Simulation summary

With r2SCAN, we obtain for BaRu₂Sb₂ in I4/mmm a mean ε2 of the transitions between bands from 800 to 2500 nm of 17.5, a mean absorption of a small sphere in water from 700 to 1350 nm of 6.7 μm² per μm³ and a mean absorption of a small sphere in water from 400 to 700 nm of 19.0 μm² per μm³.
With r2SCAN, we obtain for KSr2Rh in P-3m1 a mean ε2 of the transitions between bands from 800 to 2500 nm of 15.0, a mean absorption of a small sphere in water from 700 to 1350 nm of 13.1 μm² per μm³ and a mean absorption of a small sphere in water from 400 to 700 nm of 48.2 μm² per μm³.